Computed values

Calculations on Rh6SrSi4 (P-6m2) with DFT-r2SCAN yield a reflectance at a wavelength of 450 nm of 48 %, a reflectance at a wavelength of 550 nm of 55 %, a reflectance at a wavelength of 633 nm of 54 % and a reflectance at a wavelength of 650 nm of 54 %. Calculations on Pt4Pd2La2Si (I4/mmm) with DFT-r2SCAN yield a reflectance at a wavelength of 450 nm of 48 %, a reflectance at a wavelength of 550 nm of 50 %, a reflectance at a wavelength of 633 nm of 55 % and a reflectance at a wavelength of 650 nm of 56 %.